1. tetragonal Co2AlGe in P4/mmm, at the lattice parameters of Co2AlSi: hybrid DFT (HSE06) (remark: without LO-TO splitting) top optical phonon 390 cm⁻¹
2. tetragonal Pb4CdSe5 in I4/m: GFN1-xTB (tight binding) volume 25.8 Å³ per atom
3. orthorhombic MgCdS2 in Pmmn: PBE0 calculated smallest direct gap 3.275 eV
4. BaSr2Sb2 in P-3m1: mTASK calculated band gap 2.65 eV
5. LaSnP2 in P4/mmm: hybrid DFT (HSE06) (remark: doubtful: it includes the strain energy of another functional's geometry) energy of mixing from SnP and LaP in the Fm-3m structure 164.6 meV/atom
6. trigonal Ba2H3Br in P-3m1: AM05 static permittivity 11.6
7. triclinic TiBr2Cl in P1: HSE06+D3(BJ) volume 26.2 Å³ per atom
8. Al3P2Sb in I-4m2, -1% uniaxial strain along [001]: DFT (PBEsol) energy relative to the unstrained cell 0.492 meV/atom, uniaxial stress, positive in tension -0.656 GPa
9. tetragonal CdHg2ZnTe4 in P-4m2, +2% (110) biaxial strain: GW (G0W0@HSE06) calculated band gap 0.74 eV
10. triclinic ZnTlAlSe2STe in P1: DFT (r2SCAN) (remark: doubtful) mean electron mass 0.19 electron masses
11. orthorhombic CrIn2SbO8 in Cmmm: DFT (PBEsol) energy of formation -1.55 eV per atom
12. hexagonal TaTiCN in P-6m2: MS1 density of states within about 0.2 eV of the Fermi level 0.521 states/eV per atom, spin polarisation near the Fermi level 25.12 %, largest spin moment on one atom 0.668 μB
13. tetragonal Hf2Pt3 in I4/mmm: OFR2 density of states within about 0.2 eV of the Fermi level 0.436 states/eV per atom
14. tetragonal Ca2Sc2Si2O in I4/mmm: r2SCAN-L calculated band gap 0.00 eV
15. trigonal InGa3Sb4 in P3m1: HSE12 calculated smallest direct gap 0.516 eV [measured: Ga0.75In0.25Sb (alloy, F-43m): band gap 0.5 eV (polycrystal, 300 K, electrical and optical)]
16. trigonal ScGa4AlAs6 in P3m1: AM05 (remark: doubtful: it includes the strain energy of another functional's geometry) energy of formation -0.41 eV per atom